DFT results

AM05 run on orthorhombic SmCsGeSe4 (P212121) (remark: 4f levels left out) finished: calculated band gap = 1.69 eV; vs measured: band gap 2.2 eV (orthorhombic)
HSEsol run on sursassite Mn2Al3Si3O14H3 finished: formation energy = -2.61 eV/atom
DFT-r2SCAN run on wurtz-stannite GaCd2AgS4 finished: calculated band gap = 1.59 eV; vs measured: optical gap 2.15 eV (orthorhombic, 300 K)
rVV10 run on orthorhombic W3Al2O12 (Pbcn) finished: volume = 15.8 Å³/atom